Calculated properties

Formula, Space group, System, Method, Remark, Result
ordered Hf₀.₂₅Zr₀.₇₅N, Pm-3m, -, r2SCAN meta-GGA, -, density of states within about 0.4 eV of the Fermi level 0.314 states/eV per atom; shear modulus (Hill average) 162.8 GPa; Young's modulus (Hill average) 406.8 GPa; energy of mixing from ZrN and HfN in the Fm-3m structure 3.254 meV/atom; Poisson's ratio (Hill average) 0.250; longitudinal speed of sound in a polycrystal 7.426 km/s
MoNbS₈W₂, P3m1, "neutral S monovacancy (V_S) (site 3 of 8), 36-atom cell", DFT-LDA, doubtful, density of states within about 0.4 eV of the Fermi level 0.207 states/eV per atom
Mn₂Ni₅Pt, P4/mmm, "Ni-site Cu (Cu_Ni) (next to 4 Mn and 8 Ni), 10% Cu", DFT (PBEsol), -, density of states within about 0.4 eV of the Fermi level 1.010 states/eV per atom; spin polarisation near the Fermi level 17.86 %; net spin moment of the cell 17.79 μB; largest spin moment on one atom 3.230 μB
MoReS₃Se, P3m1, "neutral S on the Se site (S_Se), 24-atom cell", optB88-vdW, "doubtful: the cells may differ in a second way, such as a distortion that only some of them made, so their differences needn't come from the stated change", density of states within about 0.4 eV of the Fermi level 0.241 states/eV per atom
PtNiSi2, Pmn21, -, DFT-LDA, -, density of states within about 0.4 eV of the Fermi level 0.295 states/eV per atom
6R-calcium disilicide, -, "Si-site Al (Al_Si) (site 1 of 2), 6.25% Al", DFT (PBE), -, density of states within about 0.4 eV of the Fermi level 0.198 states/eV per atom
4H-barium ruthenium trioxide, P6₃/mmc, -, optB88-vdW, -, density of states within about 0.4 eV of the Fermi level 0.595 states/eV per atom
LuRu₂Si₂, I4/mmm, "neutral Ru on the Lu site (Ru_Lu), 25-atom cell", DFT-LDA, -, density of states within about 0.4 eV of the Fermi level 0.527 states/eV per atom